Simulation summary

crystal & case & functional & remark & C_Q (e²qQ/h) of ⁷¹Ga [MHz] \\
\hline
low-density amorphous InGaZnO$_4$ (5.24 g/cm³) & Ga atom (bonded to 5 O at 1.84 to 2.13 Å), pristine structure from quench run 2 & LAK on r2SCAN geometries & such values missed their lab check; a learned potential made the glass & -19.6 \\